Simulation summary

compound  space group  system  theory  result  measured
CdIn2  I4/mmm  -  r2SCAN, for the best-conducting or the mean polarisation  energy of the first plasmon for the polarisation of highest conductivity or averaged over polarisations 10.27 eV  -
CsNaBe2Cl6  C2/c  -  r2SCAN+rVV10  density ρ 2.61 g/cm3; energy above the lowest-energy combination of other phases 38 meV atom⁻¹; cohesive energy 3.69 eV per atom  -
Tc6RuRh  P-6m2  -  linear response in r2SCAN  r2SCAN electron-phonon coupling strength 0.76  -
CuHg4  Im-3m  -  PBEsol with the coupling to phonons  Sommerfeld coefficient 8.39 mJ/(mol K²)  -
Tl2ThSnTe4  C2/m  -  DFT (PBEsol)  average linear CTE at room temperature from full quasi-harmonic PBEsol calculations 22.0 ×10⁻⁶ K⁻¹; degree of compensation of positive thermal expansion by NTE modes at room temperature, calculated with PBEsol 0.0 %  -
Ge2TeSe  R3m  -  r2SCAN+D4  density ρ 5.53 g/cm3  -
NaAlH4  I-4  -  DFT (PBEsol)  ΔH_f -0.09 eV per atom  NaAlH4 (I41/a): formation enthalpy = -115.5 kJ/mol (298 K)
MgZrNi2Bi2  I-42d  -  r2SCAN+rVV10  m_h* along the heaviest direction 0.45 m_e; energy separation to the next band at the valence band maximum 0.22 eV; smallest splitting between the lowest and next conduction bands near the conduction band minimum 0.00 eV; minimum energy spacing between the highest and second-highest valence bands near the band edge 0.15 eV; average effective mass of the heavier carrier 0.75 m_e; e–h directional contrast 12.7  -
Cs2PtP2  Pmma  -  DFT (r2SCAN)  density ρ 4.87 g/cm3; energy above the lowest-energy combination of other phases 46 meV atom⁻¹; cohesive energy 3.40 eV per atom  -
KCl3  Pnma  -  r2SCAN+rVV10  ΔH_f -1.28 eV per atom  -
AcPO4  P6_222  temperature: 300  Boltzmann equation in r2SCAN  BTE-calculated mean phonon thermal conductivity κ_ph at room temperature using the r²SCAN functional 3.73 W/mK  -
NaBeSb  P63/mmc  -  DFT (r2SCAN)  ε_∞ 8.64  -